{"compound": "aqueous [CeO(H2O)6]²⁺", "system": "pentagonal bipyramidal, singlet", "method": "B3LYP-D4/C-PCM with no outer waters", "Ce–O_oxo distance [Å]": 1.826, "minimum Ce–O(H2O) bond distance [Å]": 2.548, "maximum Ce–O distance to coordinated water [Å]": 2.571}